Simulation summary

Formula, Space group, Theory, Result
Cu2LuO4, C2/c, r²SCAN shifted to the HSE06 gap, refractive index at long wavelengths 2.64; electronic permittivity 6.97; refractive index at 589 nm 3.71; birefringence at long wavelengths 0.594; birefringence at 589 nm 0.770; onset of direct absorption at 1 per μm 1.88 eV
ZnVO3, P-1, r²SCAN+U shifted to the HSE06 gap, refractive index at long wavelengths 2.24; electronic permittivity 5.04; refractive index at 589 nm 2.35; birefringence at long wavelengths 0.292; birefringence at 589 nm 0.340; Abbe number 13
AlLiNa2As2, Cmce, r²SCAN shifted to the HSE06 gap, refractive index at long wavelengths 2.70; electronic permittivity 7.29; refractive index at 589 nm 3.09; birefringence at long wavelengths 0.104; birefringence at 589 nm 0.238; onset of direct absorption at 1 per μm 2.15 eV
(C4H8O2S2)(C4H6O4), P-1, r²SCAN+rVV10 shifted to the HSE06 gap, refractive index at long wavelengths 1.67; electronic permittivity 2.79; refractive index at 589 nm 1.69; birefringence at long wavelengths 0.149; birefringence at 589 nm 0.158; Abbe number 55
C14H16CuN8O10, P-1, r²SCAN+rVV10 shifted to the HSE06 gap, refractive index at long wavelengths 1.68; electronic permittivity 2.81; refractive index at 589 nm 1.70; birefringence at long wavelengths 0.263; birefringence at 589 nm 0.284; Abbe number 39
TiAg2F7, C2/c, r²SCAN shifted to the HSE06 gap, refractive index at long wavelengths 2.65; electronic permittivity 7.04; refractive index at 589 nm 1.41; birefringence at long wavelengths 2.012; birefringence at 589 nm 1.260; onset of direct absorption at 1 per μm 1.00 eV
HfGaCsCl6, P-31c, r²SCAN+rVV10 shifted to the HSE06 gap, refractive index at long wavelengths 1.76; electronic permittivity 3.10; refractive index at 589 nm 1.81; birefringence at long wavelengths 0.076; birefringence at 589 nm 0.100; Abbe number 19
CaKRb2Cl5, Immm, r²SCAN+rVV10 shifted to the HSE06 gap, refractive index at long wavelengths 1.56; electronic permittivity 2.44; refractive index at 589 nm 1.58; birefringence at long wavelengths 0.014; birefringence at 589 nm 0.015; Abbe number 47
Cs3Pb2CdBr9, P-3m1, r²SCAN+rVV10 shifted to the HSE06 gap, refractive index at long wavelengths 2.01; electronic permittivity 4.05; refractive index at 589 nm 2.13; birefringence at long wavelengths 0.001; birefringence at 589 nm 0.003; Abbe number 9.8
MgSb2Te4, C2/m, r²SCAN+rVV10 shifted to the HSE06 gap, refractive index at long wavelengths 4.49; electronic permittivity 20.2; refractive index at 589 nm 5.35; birefringence at long wavelengths 0.342; birefringence at 589 nm 1.123; onset of direct absorption at 1 per μm 1.12 eV
AuYSrTe3, Pnma, r²SCAN+rVV10 shifted to the HSE06 gap, refractive index at long wavelengths 2.99; electronic permittivity 8.95; refractive index at 589 nm 3.53; birefringence at long wavelengths 0.034; birefringence at 589 nm 0.191; onset of direct absorption at 1 per μm 1.40 eV
AuMnTlS2, Cmme, r²SCAN shifted to the HSE06 gap, refractive index at long wavelengths 2.90; electronic permittivity 8.40; refractive index at 589 nm 3.42; birefringence at long wavelengths 0.200; birefringence at 589 nm 0.310; onset of direct absorption at 1 per μm 1.59 eV
C20H14BrClN2O2, P-1, r²SCAN+rVV10 shifted to the HSE06 gap, refractive index at long wavelengths 1.88; electronic permittivity 3.52; refractive index at 589 nm 1.97; birefringence at long wavelengths 0.452; birefringence at 589 nm 0.578; Abbe number 11
monoclinic PrPO4, -, r²SCAN shifted to the HSE06 gap, refractive index at long wavelengths 1.78; electronic permittivity 3.17; refractive index at 589 nm 1.80; birefringence at long wavelengths 0.051; birefringence at 589 nm 0.054; Abbe number 65
Ti3O7H2, C2/m, r²SCAN+rVV10 shifted to the HSE06 gap, refractive index at long wavelengths 2.02; electronic permittivity 4.08; refractive index at 589 nm 2.08; birefringence at long wavelengths 0.108; birefringence at 589 nm 0.115; Abbe number 25
CaFeO3, P-1, r²SCAN+U shifted to the HSE06 gap, refractive index at long wavelengths 2.23; electronic permittivity 4.95; refractive index at 589 nm 2.40; birefringence at long wavelengths 0.404; birefringence at 589 nm 0.516; onset of direct absorption at 1 per μm 2.55 eV